Computed values

* amorphous SiO2 with 4.1 OH per 100 Å² of surface, reaction Mo(MeCp)(CO)2(NO) → Mo(MeCp)(CO)(NO)* + CO (Mo(MeCp)(CO)2(NO) = dicarbonyl(methylcyclopentadienyl)(nitrosyl)molybdenum) at a full inhibitor layer of acetic acid (bound by AcOH + OH* → C2H3O2* + H2O; 3.4 per nm²), less one molecule per cell,, 1.45 nm² supercell: r²SCAN+rVV10 (remark: an unconfirmed saddle; one patch of a glass that a learned potential made; the slab has a lower form) Bader partial charge on the reacting O atom in the transition-state structure -1.68 e, Bader partial charge on the reacting Mo atom in the transition-state structure 1.49 e, Bader partial charge on the reacting C atom in the transition-state structure 1.06 e
* amorphous HfO2 with 6.7 OH per 100 Å² of surface, reaction [C4H10O3Si]H* + HfCl4 → [C4H10O3Si]HfCl3* + HCl at a full inhibitor layer of butyltrihydroxysilane (bound by Si(nBu)(OH)3 + OH* → SiC4H11O3* + H2O; 4.2 per nm²), less one molecule per cell,, 1.19 nm² supercell: r²SCAN+rVV10 (remark: an unconfirmed saddle; one patch of a glass that a learned potential made; the reference layer relaxed to a lower form) Bader partial charge on the reacting O atom in the transition-state structure -1.46 e, Bader partial charge on the reacting H atom in the transition-state structure 0.48 e, Bader partial charge on the reacting Hf atom in the transition-state structure 2.48 e, Bader partial charge on the reacting Cl atom in the transition-state structure -0.52 e